DFT results

compound, functional, result
GeH(SiH₃) insertion into H₃C-SiH₃, "OrbMol (a learned potential, on PBE0 structures)", insertion barrier 52.86 kJ/mol; reaction energy -156.71 kJ/mol; singlet-triplet gap of the attacker 61.32 kJ/mol
Mo Σ3(111) CSL boundary with O solute in interstitial void no. 2 (2-fold simulation cell), r²SCAN, segregation energy per defect -2.56 eV; boundary energy 0.873 J/m²; excess volume 0.391 Å; specific resistance 0.743 fΩ m²
Ru(10-14) GB with C_i at site 1, "LDA (CP2K, unrelaxed, minimal basis)", specific resistance 0.5057 fΩ m²
Ru (31-40) grain boundary, r²SCAN, boundary energy 1.94 J/m²; excess volume 0.315 Å; specific resistance 0.7137 fΩ m²
atomic oxygen on a +3% strained Pb(111) surface, BEEF-vdW (Quantum ESPRESSO), O adsorption energy at 1/4 ML -1.55 eV; change in work function at 1/4 ML -0.15 eV; upright O vibration at 1/4 ML 78.8 cm⁻¹
Mo Σ3(112) CSL boundary with C solute in interstitial void no. 1 (2-fold simulation cell), PET-MAD (a learned potential), segregation energy per defect -1.28 eV; boundary energy -0.256 J/m²; excess volume 0.300 Å
"S for Si in plane 2 (site 1, with 4 Si as neighbours) at a contact of amorphous Ti0.33Si0.67 on Si, sample 1", HSE06 + SOC, segregation energy from the bulk -1.54 eV; shift of the electron barrier -0.475 eV
Σ27(115) grain boundary in Co with H at interstitial site 1 and substitutional Si at the tight site, PET-OMATPES (a learned potential), segregation energy per defect -0.356 eV; boundary energy 0.498 J/m²; excess volume 0.806 Å
"B migration in charge state +1 along O-Si⁴⁺-O at a thick rough Si(001)/SiO₂ interface under -2.0% strain (model C, around site 25, Si-O-Si angles 136° and 142°)", HSE06, energy change in the hop -0.537 eV; migration barrier 2.86 eV
"S hopping along Si⁰-Si²⁺-CH2(for O) at a Si(110)/SiO2 interface, model H (entry 20: Si-Si 2.40 Å, Si-O-Si 129°) at +3.0% strain", PET-MAD (a learned potential), energy change in the hop 1.06 eV; migration barrier 2.91 eV
single tellurium atom migrating along the O–Si⁴⁺–O linkage around site 29 (Si–O–Si angles 148° and 165°) at the model A Si(001)–SiO₂ interface subjected to -7.0% strain, PET-MAD (a learned potential), formation energy relative to the atom in crystalline Si 1.79 eV; migration barrier 3.58 eV
"Sb substituting for Si on the film side of the a-Ti₀.₅₀(Si,Ge)0.50/Si₀.₅Ge₀.₅ contact (site 6, coordinated to 4 Ti, 1 Ge and 1 Si, sample 12)", "a tunnelling model on r2SCAN (VASP, relaxed)", log10 of the contact resistivity in Ω cm² -8.75